First-principles data

r2SCAN+rVV10 run on bare Ru(0001) surface, bis(ethylcyclopentadienyl)ruthenium adsorbed on a full inhibitor layer of aniline (bound by aniline → C6H6N* + ½ H2; 1.9 per nm²), less one molecule per cell,, 1.57 nm² supercell finished: closest C···Ru contact, C of the molecule to Ru of the surface = 2.17 angstrom, d_min(Ru_mol–Ru_surf) = 2.52 angstrom, Ru height of the precursor above the pristine layer's top heavy atom = 0.0 angstrom, net molecular charge in the adsorbed state (Bader partitioning) = -0.59 e